GGA-PBEsol gives SnGeTi2O8 (P3) (remark: doubtful: the cell and its end members may not have kept one structure) a GeTiO₄–SnTiO₄ mixing energy (P312 endmembers as reference) of 0.703 meV atom⁻¹.